First-principles data

Crystal  Symmetry  System  Method  Remark  Result
CeAu₄Zn₂  I4/mmm  -  DFT (r2SCAN)  -  density of states within about 0.4 eV of the Fermi level 0.531 states/eV per atom; spin polarisation near the Fermi level 29.02 %; largest spin moment on one atom 0.924 μB
Hf2Pt3Pd3  P63/mmc  neutral Hf vacancy (site 1 of 2), 32-atom cell  DFT-PBEsol  -  density of states within about 0.4 eV of the Fermi level 0.497 states/eV per atom
Ba₂Au₄GaGe₃  P4̄m2  neutral vacant Ba site (VBa), supercell of 30 atoms  r2SCAN+SOC  doubtful: the average over energy may be far from the value at the Fermi level itself, and can even change the other way  density of states within about 0.4 eV of the Fermi level 0.468 states/eV per atom
HfNiAl  P6̄2m  -  DFT-PBEsol  -  density of states within about 0.4 eV of the Fermi level 0.485 states/eV per atom
Ti₆Co₅  Cmmm  -  SG4  -  density of states within about 0.4 eV of the Fermi level 1.166 states/eV per atom
Cu3Au-type VPt₃  -  Na substitutional on Pt (Na(Pt)), sublattice concentration 1/24  hybrid DFT (HSE06)  -  density of states within about 0.4 eV of the Fermi level 0.450 states/eV per atom; spin polarisation near the Fermi level 22.04 %; net spin moment of the cell 12.31 μB; largest spin moment on one atom 1.923 μB
HfNi₃Ge₂  P6₃/mmc  neutral Hf antisite on the Ni site (HfNi) (14-fold site), supercell of 36 atoms  DFT-PBEsol  -  density of states within about 0.4 eV of the Fermi level 0.591 states/eV per atom
ScZrCoGe₂  C2/m  -  HISS  -  density of states within about 0.4 eV of the Fermi level 0.260 states/eV per atom